Relaxed structures from a DFT study of the aqueous cleavage of the Si-O bond of SiF3-OSiH3 (a cluster model of SiO2) by water (helped by acetic acid); 3 further explicit waters

They can include metastable forms and fragments. Learned potentials proposed many of the starting structures.

The reactants' complex (2 C, 3 F, 15 H, 7 O and 2 Si atoms, singlet), relaxed in B3LYP-D4 in a continuum of water:
29
pbc="F F F"
F 0.463 3.198 0.787
Si 0.019 2.071 -0.246
F 0.819 0.778 0.192
F -1.526 1.86 0.032
O 0.352 2.564 -1.709
Si 0.524 2.289 -3.343
O 0.392 -2.835 0.483
C 0.598 0.564 3.899
C 0.094 -0.4 2.865
O -1.051 -0.348 2.411
O 0.992 -1.278 2.47
O 1.5 -1.636 -1.744
O -2.037 -1.552 0.18
O -0.855 -0.236 -1.918
H 1.111 3.524 -3.905
H 1.431 1.142 -3.551
H -0.805 2.033 -3.935
H 0.684 -1.874 1.696
H 0.871 -2.476 -0.305
H -0.239 1.065 4.4
H 1.243 0.055 4.628
H 1.211 1.322 3.382
H -1.759 -1.111 1.021
H 0.678 -1.116 -1.926
H 1.595 -2.233 -2.501
H -0.549 -2.632 0.295
H -2.98 -1.753 0.272
H -1.372 -0.7 -1.216
H -1.406 -0.285 -2.713

The products' complex (2 C, 3 F, 15 H, 7 O and 2 Si atoms, singlet), relaxed in B3LYP-D4 in a continuum of water:
29
pbc="F F F"
F 1.868 -0.606 -0.515
Si 0.837 -1.881 -0.08
F 2.135 -2.867 0.092
F -0.191 -3.171 0.35
O -2.325 -0.66 1.098
Si -3.352 -1.86 0.571
O -0.845 0.635 -2.383
C 3.113 1.931 1.055
C 1.737 2.117 0.504
O 0.716 1.778 1.102
O 1.602 2.707 -0.675
O -1.575 1.513 -0.139
O 0.102 -1.76 -1.586
O 0.278 -1.045 1.264
H -3.305 -3.02 1.492
H -3.001 -2.3 -0.801
H -4.705 -1.26 0.57
H -0.12 1.175 -2.736
H -1.289 1.181 -1.094
H 3.095 1.194 1.866
H 3.812 1.625 0.264
H 3.454 2.902 1.453
H -0.441 -0.245 -2.158
H -0.711 1.712 0.347
H -1.975 0.709 0.331
H 2.463 2.925 -1.077
H -0.611 -2.402 -1.726
H 0.599 -0.127 1.34
H -1.367 -0.898 1.269

An intermediate (2 C, 3 F, 15 H, 7 O and 2 Si atoms, singlet), relaxed in B3LYP-D4 in a continuum of water:
29
pbc="F F F"
F -2.136 -2.137 2.43
Si -1.585 -1.013 1.382
F -0.646 -2.284 0.621
F -2.486 0.174 2.209
O -2.43 -0.75 -0.009
Si -2.364 -1.265 -1.575
O -2.544 2.711 1.118
C 3.376 -1.136 -1.737
C 2.236 -1.237 -0.773
O 1.538 -2.352 -0.872
O 1.949 -0.36 0.044
O -0.185 -0.167 1.71
O -0.042 2.379 1.64
O 1.682 2.391 -0.264
H -3.402 -0.513 -2.318
H -2.648 -2.717 -1.673
H -1.035 -0.98 -2.167
H -0.98 2.651 1.345
H -2.752 1.808 1.439
H 2.966 -1.041 -2.755
H 3.974 -2.058 -1.707
H 3.997 -0.264 -1.505
H 0.749 -2.335 -0.267
H -2.789 2.711 0.179
H 0.612 -0.411 1.179
H 0.623 2.496 0.865
H -0.108 1.36 1.762
H 1.946 1.444 -0.229
H 2.488 2.893 -0.067

An intermediate (2 C, 3 F, 15 H, 7 O and 2 Si atoms, singlet), relaxed in B3LYP-D4 in a continuum of water:
29
pbc="F F F"
F -1.592 -2.777 -0.39
Si -0.995 -1.561 0.602
F 0.048 -2.634 1.367
F -2.176 -1.765 1.774
O -1.886 -0.331 -0.242
Si -3.132 -0.519 -1.31
O 2.265 -0.095 2.034
C 0.626 3.653 -1.112
C 0.161 2.243 -0.92
O -0.994 2.133 -0.299
O 0.803 1.262 -1.309
O -0.277 -0.177 1.67
O 2.88 -1.956 0.077
O 0.4 -1.215 -0.563
H -2.68 -1.122 -2.587
H -3.652 0.842 -1.588
H -4.223 -1.345 -0.738
H 2.624 -0.769 1.412
H 2.536 -0.388 2.918
H 0.714 4.141 -0.128
H -0.129 4.21 -1.688
H 1.59 3.675 -1.631
H -1.294 1.169 -0.224
H 0.73 -0.159 1.856
H -0.742 -0.043 2.512
H 3.032 -2.881 0.33
H 3.551 -1.757 -0.596
H 1.307 -1.566 -0.338
H 0.506 -0.268 -0.889

The products' complex (2 C, 3 F, 15 H, 7 O and 2 Si atoms, singlet), relaxed in B3LYP-D4 in a continuum of water:
29
pbc="F F F"
F -0.919 -3.707 2.088
Si -1.257 -2.389 1.117
F -2.085 -1.674 2.319
F -2.105 -3.291 0.068
O 0.162 0.914 2.771
Si 1.622 0.981 1.999
O -1.165 2.534 -1.152
C 1.777 0.353 -3.147
C 0.977 -0.309 -2.072
O -0.218 -0.055 -1.872
O 1.648 -1.161 -1.332
O -1.97 1.433 1.162
O 0.344 -2.102 0.776
O -1.686 -0.914 0.118
H 1.435 1.118 0.535
H 2.402 2.147 2.491
H 2.389 -0.249 2.305
H -0.642 1.151 2.249
H -0.784 1.719 -1.539
H 2.373 1.154 -2.677
H 2.478 -0.36 -3.603
H 1.116 0.794 -3.902
H -1.723 1.967 0.357
H -0.416 3.144 -1.065
H -2.837 1.747 1.462
H 1.103 -1.509 -0.562
H 0.965 -2.727 1.183
H -1.871 -0.039 0.6
H -1.116 -0.67 -0.676

An intermediate (2 C, 3 F, 15 H, 7 O and 2 Si atoms, singlet), relaxed in B3LYP-D4 in a continuum of water:
29
pbc="F F F"
F -3.178 1.004 -1.251
Si -2.126 -0.215 -1.04
F -2.225 -1.049 0.353
F -3.164 -1.287 -1.805
O -0.88 -0.52 -2.078
Si -0.681 -1.671 -3.274
O -1.059 1.015 -0.197
C 3.061 -0.867 1.925
C 2.208 -0.218 0.881
O 1.019 0.068 1.076
O 2.808 0.004 -0.261
O -2.011 2.155 1.898
O 1.399 1.125 -2.117
O -0.379 0.593 3.416
H 0.713 -1.517 -3.744
H -0.882 -3.027 -2.717
H -1.62 -1.424 -4.39
H -1.494 1.512 0.587
H -0.188 0.665 0.164
H 3.194 -1.927 1.65
H 4.057 -0.402 1.95
H 2.578 -0.808 2.908
H 2.203 0.452 -0.955
H -1.512 1.604 2.558
H -2.948 1.956 2.047
H 1.187 2.044 -1.888
H 0.535 0.659 -2.126
H -0.791 -0.212 3.765
H 0.18 0.289 2.665

An intermediate (2 C, 3 F, 15 H, 7 O and 2 Si atoms, singlet), relaxed in B3LYP-D4 in a continuum of water:
29
pbc="F F F"
F -2.367 -1.867 -2.116
Si -2.175 -1.442 -0.556
F -2.99 -2.788 -0.026
F -3.27 -0.444 0.109
O -1.367 0.122 -1.246
Si -0.658 0.384 -2.762
O -1.138 1.929 0.442
C 3.35 0.748 -1.113
C 2.269 0.349 -0.154
O 1.51 -0.598 -0.353
O 2.19 1.122 0.912
O -0.734 -1.714 3.007
O -0.807 -1.819 0.262
O 0.138 0.782 2.526
H 0.135 -0.802 -3.133
H -1.724 0.636 -3.754
H 0.196 1.577 -2.596
H -2.008 2.277 0.689
H -0.751 1.539 1.269
H 4.282 0.97 -0.574
H 3.511 -0.039 -1.859
H 3.033 1.672 -1.624
H -1.276 0.904 -0.527
H -0.16 -0.135 2.784
H -0.789 -1.933 2.048
H -0.064 -2.314 3.369
H 0.005 -1.277 0.107
H 1.421 0.88 1.519
H 0.24 1.281 3.351

An intermediate (2 C, 3 F, 15 H, 7 O and 2 Si atoms, singlet), relaxed in B3LYP-D4 in a continuum of water:
29
pbc="F F F"
F 0.588 -2.652 2.126
Si -0.339 -1.691 1.107
F -1.435 -1.324 2.318
F -1.253 -2.988 0.567
O 0.64 -0.169 1.704
Si 2.193 0.265 1.191
O -0.653 1.65 2.922
C 0.85 0.833 -4.156
C 0.508 0.207 -2.838
O -0.362 0.658 -2.085
O 1.219 -0.855 -2.539
O -2.811 1.32 1.237
O 0.827 -1.789 -0.178
O -1.306 -0.537 0.033
H 3.106 -0.881 1.353
H 2.179 0.768 -0.196
H 2.579 1.36 2.11
H 0.117 0.532 2.255
H -1.507 1.635 2.429
H 0.124 1.613 -4.415
H 1.857 1.276 -4.083
H 0.886 0.062 -4.94
H -3.642 0.982 1.609
H -0.878 1.435 3.841
H -3.069 2.06 0.664
H 1.004 -1.211 -1.605
H 1.353 -2.6 -0.144
H -1.889 0.138 0.483
H -0.884 -0.098 -0.77
